Computed values

At the DFT (r2SCAN) level, AgNiCo3O8 (R-3m) (remark: the magnetic order is undecided) shows a max. atomic moment of 0.49 μ_B, a saturation magnetic polarisation J_s of 0.16 T and an energy advantage of parallel spin alignment over the best alternative arrangement of 1 meV per magnetic atom.
According to DFT (r2SCAN), B4 Co3 Fe1 (Pm) (remark: the magnetic order is undecided) has a max. atomic moment of 1.68 μ_B, a saturation magnetic polarisation J_s of 0.196 T, a magnitude of the spin polarisation of the Fermi-level density of states of 52 % and an energy advantage of parallel spin alignment over the best alternative arrangement of 0.0 meV per magnetic atom.
At the DFT (r2SCAN) level, Al1 Fe1 Nb1 (Amm2) shows a max. atomic moment of 2.43 μ_B, a saturation magnetic polarisation J_s of 0.26 T, a magnitude of the spin polarisation of the Fermi-level density of states of 25 % and an energy advantage of parallel spin alignment over the best alternative arrangement of -37 meV per magnetic atom.
At the DFT (r2SCAN) level, Mn3 Ni1 P2 (Pmc2₁) shows a max. atomic moment of 3.69 μ_B, a saturation magnetic polarisation J_s of 0.77 T, a magnitude of the spin polarisation of the Fermi-level density of states of 65 % and an energy advantage of parallel spin alignment over the best alternative arrangement of -79 meV per magnetic atom.
At the r2SCAN+U level, Cu5 Mg1 O8 (I4̄m2) shows a max. atomic moment of 0.99 μ_B and a saturation magnetic polarisation J_s of 0.00 T.
At the r2SCAN+U level, Mn5 O24 P6 Ti1 (P1) (remark: the magnetic order is undecided) shows a max. atomic moment of 4.23 μ_B, a saturation magnetic polarisation J_s of 0.35 T and an energy advantage of parallel spin alignment over the best alternative arrangement of -2 meV per magnetic atom.
According to DFT (r2SCAN), Ni3 Sc1 Si2 (P6/mmm) (remark: the magnetic order is undecided) has a max. atomic moment of 0.23 μ_B, a saturation magnetic polarisation J_s of 0.11 T, a magnitude of the spin polarisation of the Fermi-level density of states of 13 % and an energy advantage of parallel spin alignment over the best alternative arrangement of 4 meV per magnetic atom.
According to hybrid DFT (HSE06), Al1 Cr1 O6 Sb1 (P4₂nm) has a max. atomic moment of 1.71 μ_B, a saturation magnetic polarisation J_s of 0.00 T and an energy advantage of parallel spin alignment over the best alternative arrangement of -3 meV per magnetic atom.
According to DFT (r2SCAN), Ag2 Cu2 O3 (I4₁/amd) has a max. atomic moment of 0.58 μ_B, a saturation magnetic polarisation J_s of 0.00 T and an energy advantage of parallel spin alignment over the best alternative arrangement of -44 meV per magnetic atom.
According to DFT (r2SCAN), Co3 Fe13 (P4/mmm) has a max. atomic moment of 2.84 μ_B, a saturation magnetic polarisation J_s of 2.51 T, a magnitude of the spin polarisation of the Fermi-level density of states of 48 % and an energy advantage of parallel spin alignment over the best alternative arrangement of 197.4 meV per magnetic atom.
According to DFT (r2SCAN), K1 Ni2 S2 (I4/mmm) (remark: the magnetic order is undecided) has a max. atomic moment of 1.10 μ_B, a saturation magnetic polarisation J_s of 0.36 T, a magnitude of the spin polarisation of the Fermi-level density of states of 39 % and an energy advantage of parallel spin alignment over the best alternative arrangement of 0.0 meV per magnetic atom.
At the DFT (r2SCAN) level, CrTiO4 (Cmmm) shows a max. atomic moment of 1.84 μ_B, a saturation magnetic polarisation J_s of 0.39 T, a magnitude of the spin polarisation of the Fermi-level density of states of 100 % and an energy advantage of parallel spin alignment over the best alternative arrangement of 24 meV per magnetic atom.